Simulation summary

With hybrid DFT (HSE06), we obtain for substitutional Pd in diamond (carbon) (charge -1, spin 3/2, about Td symmetry, nucleus: C with 4 C at 1.54 to 1.56 Å, 2.96 Å from the atom with the most spin, mean of 12 alike) a principal ¹³C hyperfine coupling constant of smallest magnitude of 3.55 MHz, a middle principal component of the carbon-13 HFC tensor (ordered by magnitude) of 4.51 MHz, a largest-magnitude principal value of the ¹³C hyperfine tensor of 4.99 MHz and a part of the ¹³C hyperfine constant a_iso due to core-electron spin polarization of -0.66 MHz.
Calculations on vanadium substituting for Si next to the F interstitial in 4H-carborundum [#186] (4H polytype, charge -1, spin 1/2, on the hexagonal site of Si, about Cs symmetry, nucleus: C with 3 Si at 1.85 to 1.87 Å and 1 V at 1.99 Å, 1.99 Å from the atom with the most spin) with hybrid DFT (HSE06) (remark: a mean over unlike nuclei or directions) yield a principal ¹³C hyperfine coupling constant of smallest magnitude of -14.4 MHz, a middle principal component of the carbon-13 HFC tensor (ordered by magnitude) of -15.6 MHz, a largest-magnitude principal value of the ¹³C hyperfine tensor of -18.9 MHz and a part of the ¹³C hyperfine constant a_iso due to core-electron spin polarization of 2.30 MHz.